Q: What does r2SCAN+rVV10 give for the band of the bend of OH bonded to La and Si (mixed with the Si-O stretch of OH bonded to La and Si; the 2nd highest in wavenumber of 3 such; one mode per cell) at the reacting site after the step La-O-H* + HfCl4 → La-O-HfCl3* + HCl (earlier: LaCp3 binds at O-H and loses Cp as CpH, then H2O replaces the grafted group's Cp with OH, releasing CpH (twice)) on α-cristobalite SiO2(101) with 4.9 single silanols per nm² (1.6 nm² cell) (remark: such values missed their lab check in r2SCAN+rVV10; the product may have lower forms)?
A: The harmonic wavenumber is 931 cm-1.

Q: What does DD-r2SCAN + one-dimensional multiphonon theory with HSE06 coupling give for a complex of C replacing O and an O-site vacancy in α-Al2O3 (space group R-3c) (overall spin moment 0 μB when the defect charge is 0, 1 μB when it is -1) (remark: a lower electronic state was found; such values missed their lab check badly, and real capture can be far faster)?
A: The direct multiphonon capture cross-section at 300 K (electron capture at charge 0) is 1.1e-22 cm².

Task: estimate the hybrid DFT (HSE06) result for Hf replacing Ge in quartz-type GeO2 (charge +1, spin 1/2, about C1 symmetry, nucleus: O with 1 Ge at 1.74 Å and 1 Hf at 1.90 Å, 3.05 Å from the atom with the most spin).
Answer: isotropic ¹⁷O hyperfine coupling a -6.36 MHz, axial ¹⁷O hyperfine coupling b (A∥ = a + 2b) -9.57 MHz, quadrupole coupling eQVzz/h of ¹⁷O -4.28 MHz, field-gradient asymmetry η 0.58, net spin on the atom (in its Voronoi cell) 0.056 electrons and net s spin on the atom (in its PAW sphere) 0.001 electrons

Q: What does optB88-vdW//rev-vdW-DF2 give for the reaction Al(CH3)3* → Al(CH3)2* + CH3* on Al/Sc-terminated Al3Sc(111) precovered with 4.3 N(CH3)2 per nm² (1.16 nm² cell) (remark: the same calculation in rev-vdW-DF2 missed its lab check on clean surfaces' barriers; the saddle has no imaginary mode on a rigid slab; the layer rearranges into a higher form than its reference, and a lower one may exist; the barrier may be too low, as DFT didn't follow the whole path)?
A: The reverse activation barrier from the separately adsorbed products is 1.33 eV and the energy of the transition state relative to the gas-phase reactant is 0.26 eV.

Task: estimate the r2SCAN+rVV10 on rev-vdW-DF2 geometries result for an ordered monolayer of the phosphonic acid C12H27O3P (R-PO(OH)2 → RPO3* + H2, R = dodecyl) on Ni(111) (clean surface) (surface density 4.81 molecules per nm², 1 in each cell) (remark: not checked against measurements; uncertain by about 0.2 μB).
Answer: change in the ferromagnetic slab's spin moment on coating 0.1 μB per molecule

Q: What does HISS give for Zn on Hf's site near the interface of amorphous HfO2 on amorphous InGa3Zn2O8 (1.0 Å into the amorphous HfO2 from interface 1, at a site bonded to 5 O) (remark: one site in one model; involves a charge at which the stack's own anions bond to each other; not converged with the cell's size; the same calculation in HSE06 missed its lab check)?
A: The effective correlation energy U (charge -1) is -1.34 eV.

Task: estimate the r2SCAN with half a core hole result for an O atom (neighbours Ga at 1.97 Å (which has 6 O), In at 2.06 Å (5 O), In at 2.22 Å (6 O), Ga at 2.30 Å (5 O); 2.05 Å from the defect) at an O vacancy (charge +2; the missing O was bonded to 2 In and 1 Ga; nearest metals In at 2.2 Å, In at 2.2 Å, Ga at 2.9 Å, In at 3.1 Å and Ga at 3.2 Å) in amorphous In-Ga oxide (In:Ga = 2:1) (1 eV broadening, energy scale calibrated to ZnO's measured peak) (remark: such values missed their lab check; a learned potential made the glass).
Answer: onset of the O K-edge absorption (where the cross-section reaches 0.25 Mb) 531.14 eV, centroid of the O K-edge absorption (over 528 to 548 eV) 538.77 eV, peak energy of the O K-edge absorption (1st of 3 peaks) 534.6 eV, peak energy of the O K-edge absorption (2nd of 3 peaks) 538.2 eV and peak energy of the O K-edge absorption (3rd of 3 peaks) 541.8 eV

Task: estimate the HSE06 on r2SCAN geometries result for an O atom (neighbours Ga at 1.87 Å (which has 4 O), Zn at 2.00 Å (4 O), Zn at 2.01 Å (4 O), In at 2.23 Å (3 O); 3.14 Å from the defect) at an O vacancy holding one H (charge -1; as H on metal; the missing O was bonded to 2 In and 2 Zn; nearest metals Zn at 1.8 Å, Zn at 1.9 Å, In at 2.4 Å, In at 3.1 Å and Zn at 3.5 Å) in amorphous In-Ga-Zn oxide (In:Ga:Zn = 2:1:3) (remark: such values missed their lab check; a learned potential made the glass; the structure isn't a minimum in HSE06; it may ionize in a larger cell; metals trap two of the electrons, and in HSE06 such forms are almost never as stable as charge +1).
Answer: quadrupole coupling C_Q of ¹⁷O -2.39 MHz and field-gradient asymmetry η 0.59

Q: What does ωB97M-V/SMD//B3LYP-D4 give for the first transition state for Si-Ge bond breaking in aqueous etching of SiGe (cluster model Si(OH)3-GeH3, H2O attack assisted by H3PO4) (3 further explicit waters, etchant at 1 mol/L, associative path; at this point: Si-O forms)?
A: The Si-Ge Wiberg bond order (bond to the leaving group) is 0.90, the intrinsic atomic orbital charge on the central Si is 1.53 e, the intrinsic atomic orbital charge on the leaving Ge is 0.17 e and the Si-O Wiberg bond order (forming bond) is 0.24.

Q: What does r2SCAN+rVV10//rev-vdW-DF2 give for the reaction MoOCl4* → MoOCl3* + Cl* on Si-terminated Mo3Si(110) precovered with 7.4 Cl per nm² (1.35 nm² cell) (remark: the same calculation in rev-vdW-DF2 missed its lab check on clean surfaces' barriers; the layer rearranges into a higher form than its reference, and a lower one may exist; only an estimate, as no saddle converged)?
A: The activation barrier from the adsorbed reactant is 1.37 eV.

Task: estimate the DFT (r2SCAN) result for Sn diffusion in bulk hcp Ru (remark: this method missed its lab check).
Answer: migration barrier of the pair of substitutional Sn and a vacancy on Ru sites 2.53 eV

Task: estimate the LDA + Kubo-Greenwood on PBEsol geometries result for randomly placed Al atoms on Zr sites in Zr4Al3 (space group P6/mmm) (6.2 per 100 lattice sites, or 11% of the Zr sites, atoms at rest, averaged over directions).
Answer: residual resistivity 104 μΩ cm and residual resistivity per defect concentration 17 μΩ cm per % of sites

Task: estimate the r2SCAN+rVV10 result for a surface W atom (bonded to H and 10 W, and to N of the adsorbate; 0.1 Å above the adsorbate-free surface's top heavy atom) beside the adsorbed product of the step N2H4 → NHNH2* + H* (N2H4 dissociates at a bond to H) on adsorbate-free W (110) facet (at a coverage of 0.88/nm²) (remark: the product may have lower forms).
Answer: bond length W-H 1.91 Å, shortest bond length W-W 2.72 Å, longest bond length W-W 3.17 Å and bond length W-N (to the adsorbate) 2.22 Å

Q: What does r2SCAN ΔSCF give for an O atom (neighbours Zn at 1.93 Å (which has 4 O), In at 2.06 Å (5 O), In at 2.14 Å (6 O); 3.21 Å from the defect) at an O vacancy holding one H (charge +1; as H on metal; the missing O was bonded to 3 Zn; nearest metals Zn at 1.7 Å, Zn at 1.8 Å, Zn at 2.7 Å, Zn at 2.9 Å and Zn at 3.2 Å) in a-In-Zn-O (cation ratio In:Zn = 1:2) (remark: not checked against measurements; a learned potential made the glass; without the cell's charged background, about 0.2 eV higher per unit of positive charge)?
A: The core-level O 1s binding-energy shift (relative to its element's mean in the defect-free film) is -0.88 eV.

Task: estimate the ωB97M-V/SMD//B3LYP-D4 result for the aqueous cleavage of the Ge-O bond of Ge(GeH3)3-OH (a cluster model of germanium) by OH⁻ (3 further explicit waters, etchant at 1 mol/L, associative path) (remark: this method missed its lab check; no saddle was found, so a constrained structure stands in for it).
Answer: Gibbs energy of the first transition state relative to the separated reactants (Ge-O forms, 25 °C) 36.6 kJ/mol

Task: estimate the HSE06 ΔSCF on r2SCAN+rVV10 geometries result for a surface As atom (bonded to 3 Ga, and to C of the adsorbate; 0.5 Å below the adsorbate-free surface's top heavy atom) beside intact adsorbed hexafluorobutadiene on bare GaAs(110) surface (at a coverage of 0.74/nm²) (remark: its lab check passed, but had no case like this).
Answer: core-level As 3d5/2 binding-energy shift (relative to the substrate's own line) 0.79 eV

Q: What does PBEsol on HSE06 geometries give for C on N's site next to N on O's site in Si2N2O (space group Cmc21) (charge +1, spin 1/2, about C1 symmetry, nucleus: N with 1 C at 1.48 Å and 2 Si at 1.71 to 1.87 Å, part of the defect and with the most spin)?
A: The isotropic ¹⁴N hyperfine coupling a is 11.3 MHz, the axial ¹⁴N hyperfine coupling b (A∥ = a + 2b) is 19.6 MHz, the quadrupole coupling eQVzz/h of ¹⁴N is -2.91 MHz and the net spin on the atom (in its Voronoi cell) is 0.389 electrons.

Q: What does r2SCAN-D4//ωB97X-D3(BJ) give for the gas-phase abstraction Ru(EtCp)2 + F → Ru(cyclo[C(CHCH3)CHCHCHCH])(EtCp) + HF (remark: the same calculation in ωB97M-V missed its lab check on activation energies)?
A: The activation enthalpy at 298 K (from separated reactants, doublet path) is -171.4 kJ/mol.

Task: estimate the HSE06 on r2SCAN geometries result for an O atom (bonded to 2 Ga and 1 Zn; 2.73 Å from the defect) at interstitial H (charge -1; as a hydroxyl; nearest metals Ga at 2.3 Å, Zn at 2.6 Å, Ga at 2.6 Å, In at 2.8 Å and Zn at 2.9 Å) in amorphous In-Ga-Zn oxide (In:Ga:Zn = 1:4:1) (remark: such values missed their lab check; a learned potential made the glass; metals trap two of the electrons, and in HSE06 such forms are almost never as stable as charge +1; includes a lasting rearrangement of the glass).
Answer: quadrupole coupling C_Q of ¹⁷O 5.81 MHz

Q: What does PBEsol on r2SCAN+rVV10 geometries give for (Nd, Al) co-substituted perovskite CaTiO3 (4 Nd on Ca sites and 4 Al on Ti sites per 8 formula units) (single SQS, zero stress, space group P1, pseudocubic axes with a ≤ b ≤ c) (remark: this method missed its lab check)?
A: The optical permittivity along a is 5.19, the optical permittivity along b is 5.20 and the optical permittivity along c is 5.27.

Q: What does LC-ωPBE-D3(BJ)/SMD//B3LYP-D4 give for the Si-Si cleavage reaction between F⁻(aq) and the Si(SiH3)F2-SiH3 cluster model of silicon (6 additional explicit H₂O, etchant at 1 mol L⁻¹, associative reaction path) (remark: this method missed its lab check; the change with temperature is unreliable)?
A: The log10 of the Eyring rate per bond in s⁻¹ (80 °C, 1 mol/L of etchant) is 1.2.

Task: estimate the rev-vdW-DF2 result for an ordered monolayer of the amine C8H19N (R-NH2 → RNH2*, R = octyl) on Ir(111) (clean surface) (surface density 5.24 molecules per nm², 1 in each cell) (remark: not checked against measurements; a thicker slab probably binds a little more strongly).
Answer: reaction energy per molecule (from the uncoated surface and the gas, negative if favourable) -1.57 eV and reaction energy per area (from the uncoated surface and the gas, negative if favourable) -8.2 eV/nm²

Task: estimate the DFT (r2SCAN) result for an O atom (bonded to 3 Ga; 3.85 Å from the defect) at an O vacancy holding two H (charge +2; as one H on metal and a hydroxyl; the missing O was bonded to 3 Ga; nearest metals Ga at 1.9 Å, Ga at 2.3 Å, Ga at 2.5 Å, Ga at 2.7 Å and Ga at 2.9 Å) in amorphous Ga2O3 (remark: not checked against measurements; a learned potential made the glass; without the cell's charged background, about 0.2 eV higher per unit of positive charge; with the core hole its sign may differ).
Answer: initial-state O 1s binding-energy shift (relative to its element's mean in the defect-free film) -0.05 eV and initial-state O 1s binding-energy shift (relative to the same atom without the defect) 0.25 eV

Task: estimate the transition-state theory on r2SCAN+rVV10 result for the reaction Si-O + HBr → Si-Br + H-O of one molecule with one Si-O bond in fluorinated silica glass (SiOF) at 7 at.% F (simulated as Si36F8O68) (at one Si–O bond (1.62 Å) chosen for its low-lying transition state, where the attacked Si has 1 F and 3 O neighbors and the leaving O has 2 Si neighbors and a bond angle of 133°) (remark: not checked against measurements; the glass is a bond-switching model; rough, as the saddle's unstable mode wasn't resolved; no tunnelling or back reaction).
Answer: log10 of the prefactor in s⁻¹ (including the zero-point term, 25 °C) 9.9, log10 of the rate constant in s⁻¹ (once the molecule is beside the bond, 400 °C) 0.4, log10 of the rate per bond in s⁻¹ (in equilibrium with the gas at 1 bar, 400 °C) -3.1, log10 of the prefactor in s⁻¹ (including the zero-point term, 400 °C) 10.3, log10 of the rate constant in s⁻¹ (once the molecule is beside the bond, 900 °C) 4.7 and log10 of the rate per bond in s⁻¹ (in equilibrium with the gas at 1 bar, 900 °C) 0.4

Task: estimate the rev-vdW-DF2 result for subsurface N_i beneath Al/Ru-terminated RuAl(110) (N coverage 5.3 atoms/nm² (4 per cell), most weakly bound atom at its most stable site 2.15–4.3 Å below the surface, the rest staying adsorbed) (remark: this method missed its lab check on pure metals).
Answer: energy relative to N on the surface 0.85 eV

Task: estimate the PBEsol on HSE06 geometries result for a complex of La replacing Zr and La replacing Zr in monoclinic ZrO2 (charge -1, spin 1/2, about C1 symmetry, nucleus: La with 7 O at 2.25 to 2.44 Å, part of the defect, 4.38 Å from the atom with the most spin) (remark: this charge is never the stable one; the isotropic part lacks core polarization).
Answer: isotropic ¹³⁹La hyperfine coupling a 7.24 MHz and axial ¹³⁹La hyperfine coupling b (A∥ = a + 2b) 6.52 MHz

Q: What does LAK on r2SCAN geometries give for an O atom (neighbours In at 2.08 Å (which has 4 O), In at 2.10 Å (4 O), In at 2.17 Å (5 O); 2.58 Å from the defect) at an O vacancy holding one H (charge +1; as H on metal; the missing O was bonded to 2 In and 1 Ga; nearest metals Ga at 1.7 Å, In at 2.2 Å, In at 2.3 Å, Ga at 3.0 Å and Zn at 3.1 Å) in reduced-density amorphous InGaZnO4 (ρ = 4.75 g cm⁻³) (remark: such values missed their lab check; a learned potential made the glass)?
A: The quadrupole coupling C_Q of ¹⁷O is 4.91 MHz and the field-gradient asymmetry η is 0.08.

Task: estimate the ωB97X-D3(BJ) result for the initial complex of TiHF3 with BH3 on the gas-phase ligand-exchange pathway to TiH2F2 + BH2F (in the singlet electronic state).
Answer: B-F distance (bond that the reaction forms) 3.20 Å and B-F Mayer bond order (bond that the reaction forms) 0.00

Task: estimate the DFT (r2SCAN) result for an In atom (bonded to 5 O; 3.97 Å from the defect) at interstitial H (charge -1; as H on metal; nearest metals Zn at 1.6 Å, Zn at 1.7 Å, In at 3.0 Å, Zn at 3.0 Å and In at 3.1 Å) in amorphous In-Zn oxide (In:Zn = 1:3) (remark: not checked against measurements; a learned potential made the glass; the structure isn't a minimum in HSE06; usually not the lowest form at this charge; without the cell's charged background, about 0.2 eV higher per unit of positive charge; with the core hole its sign may differ).
Answer: initial-state In 1s binding-energy shift (relative to its element's mean in the defect-free film) -0.07 eV and initial-state In 1s binding-energy shift (relative to the same atom without the defect) -0.17 eV

Task: estimate the r2SCAN ΔSCF on r2SCAN+rVV10 geometries result for an O atom (in C6H5CoO; bonded to C) of the adsorbed product of the step CoCp(CO)2 → Co(C5H5)(CO)* + CO* on adsorbate-free Al (111) facet (at a coverage of 0.91/nm²) (remark: its lab check passed, but had no case like this; the product may have lower forms).
Answer: core-level O 1s binding energy (from the Fermi level, calibrated to one measured line) 532.42 eV

Q: What does DD-PBE0 on HSE06 geometries give for a complex of Li replacing Al and S replacing N in 2H-AlN (charge 0, spin 1/2, about Cs symmetry, nucleus: Al with 4 N at 1.89 to 1.90 Å, 2.82 Å from the atom with the most spin) (remark: the isotropic part lacks core polarization)?
A: The isotropic ²⁷Al hyperfine coupling a is 6.57 MHz and the axial ²⁷Al hyperfine coupling b (A∥ = a + 2b) is 0.39 MHz.

Q: What does DFT (LDA) give for w-ZnO:Cd with Cd at 8.33% of cation sites (biaxially strained (0%) (0001) film, single Zn44Cd4O48 SQS, coherent polarization reversal through the layered hexagonal phase) (remark: not checked against measurements)?
A: The switching barrier is 262.6 meV per formula unit, the energy of the reversed state relative to the start, with the dopants left in place is 0.0 meV per formula unit and the spontaneous polarization (half the charge switched along c) is 86.1 μC/cm².